Simulation summary

The vacancy-aluminum pair (VO–AlGa) in monoclinic Ga2O3 (CN(O site) = 3 Ga at 1.91 Å on average, CN(Ga site) = 6 O at 2.00 Å on average, total moment 1 μ_B in the +1 charge state and 0 μ_B in the 0 charge state, using the metastable structure of the 0 charge state) was studied in DD-r2SCAN (remark: one charge is never the lowest (negative U); the pair isn't bound at some charges; one vibration describes it poorly; such values missed their lab check), where its Huang Rhys factor (charge +1, from the geometry of charge 0) equals 69, its effective phonon energy (charge +1, along the +1/0 configuration coordinate) equals 27 meV, its Huang Rhys factor (charge 0, from the geometry of charge +1) equals 51 and its effective phonon energy (charge 0, along the +1/0 configuration coordinate) equals 23 meV. Within HSE, the magnesium-aluminum pair (MgSi–AlSi) in 4H-SiC (P63mc) (4H polytype, charge -1, spin 1, on the hexagonal site of Si and the quasi-cubic site of Si, about Cs symmetry, nucleus: Si with 4 C at 1.85 to 1.89 Å, 3.84 Å from the atom with the most spin, mean of 2 alike) (remark: the isotropic part lacks core polarization) is found to have a principal ²⁹Si hyperfine value (smallest in size) of 13.1 MHz, a principal ²⁹Si hyperfine value (middle in size) of 14.3 MHz and a principal ²⁹Si hyperfine value (largest in size) of 15.0 MHz. C on Si's site next to interstitial Na in alpha-quartz SiO2 (P3221) (charge 0, spin 1/2, about C1 symmetry, nucleus: O with 1 C at 1.32 Å and 1 Si at 1.61 Å, 1.32 Å from the atom with the most spin) was studied in r2SCAN on HSE06 geometries, where its quadrupole coupling eQVzz/h of ¹⁷O equals -10.1 MHz and its net spin on the atom (in its Voronoi cell) equals 0.086 electrons. a 5-atom Nb cluster adsorbed on Si(111) whose top Si atoms each carry one CH3 (lowest-energy structure found, unreacted with the surface) was studied in r2SCAN+rVV10 (remark: this method missed its lab check; an atom lies within the surface; may include a change of the surface itself; includes the cost of raising sunken adatoms to the surface; rests on an intact structure that is metastable against reacting with the surface), where its energy to detach one atom as an isolated adatom equals 2.26 eV. the surface reaction CH3CH2I_ads → C2H5_ads + I_ads on Ru(0001) with 11.8 × 10¹⁴ cm⁻² of preadsorbed F (1.02 nm² of surface per periodic cell) was studied in harmonic transition-state theory on rev-vdW-DF2 (remark: this method missed its lab check on clean surfaces' barriers; the layer rearranges into a higher form than its reference, and a lower one may exist; the barrier may be far too high, as the path may not begin at the reactant's lowest pose; only an estimate, as no saddle converged), where its log10 of the backward rate constant in s⁻¹ (300 °C, per site at unit coverages) equals -1.0. A C atom (in a molecule with no bond to the surface; bonded to H, 2 C and Ru; one of 8 alike) of intact adsorbed Ru(EtCp)2 on hydroxylated monoclinic HfO2(-111) surface (2.3 terminal OH/nm², 2.3 bridging OH/nm²) (adsorption density 0.76 nm⁻²) was studied in r2SCAN on r2SCAN+rVV10 geometries, where its Bader charge of C (ground state) equals -0.05 e, its Bader charge of C (with the core hole, counting its charge) equals -1.23 e, its adsorbate's gain of Bader electrons with the core hole (which overstates the charge transfer) equals 0.08 and its range of the initial-state C 1s shifts over the like atoms (highest less lowest) equals 0.21 eV. Within binary-encounter-Bethe (BEB) theory on G0W0 levels//ωB97X-D3(BJ), gaseous ZnMe2(py) (name: dimethyl(pyridine)zinc) (remark: not checked against measurements) is found to have a total electron-impact ionization cross section at 70 eV of 22.4 Å², a total electron-impact ionization cross section at 100 eV of 22.1 Å², a total electron-impact ionization cross section at 200 eV of 18.3 Å², a total electron-impact ionization cross section at 500 eV of 11.2 Å² and a total electron-impact ionization cross section at 1000 eV of 7.00 Å². Within ωB97M-V/SMD//B3LYP-D4, intermediate 2 of the Si(OH)2F-OSiH3 + HF2⁻ reaction in water (Si–O scission, cluster model of SiO2) (6 further explicit waters, etchant at 1 mol/L, associative path; at this point: adduct) is found to have a Si-O Wiberg bond order (bond to the leaving group) of 0.37, an intrinsic atomic orbital charge on the central Si of 1.96 e and an intrinsic atomic orbital charge on the leaving O of -0.87 e. Within r²SCAN, the silicon-germanium pair (SiAl–GeAl) in α-Al2O3 (R-3c) (charge -2, C3 symmetry, atom: the defect's Si, with 3 O and 1 Ge as neighbours) is found to have an on-site force constant (stiffest axis, with all other atoms held) of 48.2 eV/Å², an on-site force constant (middle axis, with all other atoms held) of 48.1 eV/Å² and an on-site force constant (softest axis, with all other atoms held) of 32.0 eV/Å². Within r2SCAN+rVV10, the etch step *NH + HCl(g) → Cl (on 1 Ga) + *NH-H (HCl splitting its H-Cl bond) on GaN(10-10) with all outermost Ga and N atoms singly capped by F and H respectively (computational cell spanning 0.99 nm² in the surface plane) (remark: the product has a lower form; charges from the smooth valence density) is found to have a total Bader charge of the atoms that came from the gas (with the products adsorbed) of -0.09 e. ZnO (P63mc) with I on 1.39% of the O sites (5.9×10²⁰ cm⁻³) (periodic array of neutral dopants, at the undoped r2SCAN lattice, no spin-orbit coupling) was studied in r²SCAN (remark: not checked against measurements), where its Fermi level above the conduction band edge (undoped host with as many electrons in rigid bands) equals 0.869 eV and its density of states at the Fermi level (undoped host with as many electrons in rigid bands) equals 1.4e+21 per eV per cm³. The etch step (*N)3Si(NH2) + HCl(g) → (*N)3SiCl + NH3(g) (HCl replacing NH2) on amorphous Si3N4 with NH2 and NH surface densities of 4.3 and 4.3 nm⁻² (initial d(Si-N) = 1.72, 1.75, 1.77, 1.77 Å at the reacting Si, 1.72 Å bond broken, cell area 1.16 nm²) was studied in r2SCAN+rVV10 (remark: one patch of a glass that a learned potential made; one site of one small amorphous model; the saddle covers only a later part of the step; the surface is metastable, as it has a lower form), where its zero-point correction to the activation barrier (from the adsorbed state) equals -0.03 eV and its zero-point correction to the transition-state energy (relative to the separated reactants) equals 0.15 eV. Within ωB97M-V/SMD//B3LYP-D4, the fifth transition state in the aqueous cleavage of the Si-N bond of Si(NH2)2(OH)-NHSiH3 (a cluster model of silicon nitride) by water (4 further explicit waters, in pure water, associative path; at this point: Si-N breaks) is found to have a Si-N Wiberg bond order (bond to the leaving group) of 0.21, an intrinsic atomic orbital charge on the central Si of 1.78 e and an intrinsic atomic orbital charge on the leaving N of -0.97 e. Within r2SCAN+rVV10//rev-vdW-DF2, the reaction Al(CH3)3* → Al(CH3)2* + CH3* on Mo(321) precovered with 3.6 N(CH3)2 per nm² (1.11 nm² cell) (remark: the same calculation in rev-vdW-DF2 missed its lab check on clean surfaces' barriers; the layer rearranges into a higher form than its reference, and a lower one may exist) is found to have an energy of the transition state relative to the gas-phase reactant of -0.99 eV. Within ωB97M-V/SMD//B3LYP-D4, In(OH)2(H2O)-OZn(OH)(H2O)2 dissolved in water (before reaction begins at the bond denoted by the dash) is found to have a In-O Wiberg bond order (bond to the leaving group) of 0.43, an intrinsic atomic orbital charge on the central In of 1.64 e, an intrinsic atomic orbital charge on the leaving O of -1.03 e, a HOMO energy of -10.295 eV and a LUMO energy (may be a diffuse state) of 0.027 eV. Within RPBE//rev-vdW-DF2, MoI4* → MoI3* + I* on the Si-terminated Mo3Si(110) surface with 3.7 N(CH3)2/nm² preadsorbed (1.35 nm² of surface per periodic cell) (remark: the layer rearranges into a higher form than its reference, and a lower one may exist; the barrier may be too high, as the path starts above the reactants' lowest state; the search may have missed a lower arrangement of the layer; the reactant is unbound in this method, so this means little) is found to have an activation barrier from the adsorbed reactant of 1.29 eV. Within HSE06 on r2SCAN geometries, hexagonal wurtzite-phase CdS, space group P6₃mc (No. 186), with In on 6.25% of the Cd sites (1.2×10^21 cm^-3) (neutral dopants in a periodic supercell, lattice constants fixed at the undoped r2SCAN+rVV10 values, without SOC) (remark: not checked against measurements) is found to have a Fermi level above the conduction band edge (undoped host with as many electrons in rigid bands) of 1.377 eV and a density of states at the Fermi level (undoped host with as many electrons in rigid bands) of 2.2e+21 per eV per cm³. Within RPBE on r2SCAN geometries, substitutional rhodium (RhIr) in cubic Ir (Fm-3m) (remark: not checked against measurements) is found to have a solution energy (against bulk Rh) of -0.08 eV. Within HSE06 on r2SCAN geometries, an O atom (bonded to 1 In and 3 Zn; 3.42 Å from the defect) at an O vacancy holding one H (charge +1; as H on metal; the missing O was bonded to 3 Zn; nearest metals Zn at 1.7 Å, Zn at 1.8 Å, Zn at 2.7 Å, Zn at 2.9 Å and Zn at 3.2 Å) in amorphous ternary oxide containing indium and zinc in a mole ratio of 1 to 2 (remark: such values missed their lab check; a learned potential made the glass) is found to have a quadrupole coupling C_Q of ¹⁷O of -1.54 MHz. Within PBE0-D3(BJ)/SMD//B3LYP-D4, the aqueous cleavage of the Si-C bond of Si(OH)-CH2 at a corner of the cage Si4(CH2)6, whose other corners bear H (a cluster model of SiC) by water (3 further explicit H2O molecules, in water alone, dissociative path) (remark: this method missed its lab check; no saddle was found, so a constrained structure stands in for it) is found to have a Gibbs energy of the second transition state relative to the separated reactants (Si-O forms, 25 °C) of 107.0 kJ/mol. Cl on O's site next to a vacancy of O in monoclinic ZrO2 (P21/c) (charge 0, spin 1/2, on the O site with 3 Zr at a mean 2.09 Å and the O site with 3 Zr at a mean 2.09 Å, about C1 symmetry, nucleus: Zr with 6 O at 2.03 to 2.32 Å and 1 Cl at 2.47 Å, 4.59 Å from the atom with the most spin) was studied in DD-PBE0 on HSE06 geometries (remark: not checked against measurements), where its quadrupole coupling eQVzz/h of ⁹¹Zr equals -30.9 MHz. The band of the bend of OH bonded to Ga and Ti (the lower in wavenumber of 2 such; one mode per cell) at the reacting site after the step O-H* + TiCl4 → O-TiCl3* + HCl on amorphous InGaZnO4 surface with 6.9 OH groups per nm² (cell covering 1.2 square nanometres) was studied in rev-vdW-DF2 (remark: not checked against measurements; one small patch, and a learned potential made the glass; the product may have lower forms), where its infrared intensity (per cell, field normal to the surface) equals 9.7 km/mol. the gas-phase dissociative ionization e⁻ + Ni(CO)2(N2) → Ni(CO)(N2) + CO⁺ + 2 e⁻ was studied in CCSD(T)//ωB97X-D3(BJ) (remark: not checked against measurements; some of this molecule's thresholds have a large triples correction), where its thermochemical threshold energy at 0 K equals 15.36 eV. substitutional Cl on the Co sublattice at the Σ5 (310)/[001] STGB in fluorite CoSi2 (0.89 nm² per solute atom) was studied in GGA-PBEsol (remark: not checked against measurements), where its segregation energy from a substitutional site in bulk CoSi2 (negative if bound) (most stable site) equals -0.45 eV.